Computed values

zinc-blende SiC, N-for-C substitution paired with the Si vacancy, in its lowest form at each charge by HSE06 (remark: the spin is unsure; a charge isn't stable at this strain; not checked against measurements) → E_f(ε) − E_f(0) for charge state q = +1 with E_F at the VBM, biaxial strain ε = +2% in the (001) plane, most favorable orientation 46 meV